AgBa₂ (010) surface (Pnma), 9.5 Å film / DFT (PBEsol) / work function Φ: 2.50 eV
stannite HgCu₂SiTe₄ (I4̄2m), Sb substitutional on Te (Sb_Te), 1 in 16 / SevenNet-l3i5 (machine-learned potential) / substitutional energy: 0.55 eV
AgAlS₂ (silver aluminium sulfide) (P3m1), Nb substitutional on Ag (Nb_Ag), 1 in 9 / AM05 (remark: doubtful: it includes the strain energy of another functional's geometry) / substitutional energy: 1.94 eV
LaMnNP (P4/nmm), Ba substituting for La, 1 in 8 / hybrid DFT (HSE06) (remark: doubtful: the cell isn't fully relaxed) / density of states within about 0.4 eV of the Fermi energy: 0.142 states/eV per atom / spin polarisation in the vicinity of the Fermi level: -11.62 % / total spin moment ms of the cell: 16.04 μB / largest atomic spin magnetic moment: 2.478 μB